Computed values

Compound; Symmetry; Functional; Enthalpy of formation [eV/atom]
NaRuO2; R-3m; r2SCAN+rVV10; -1.33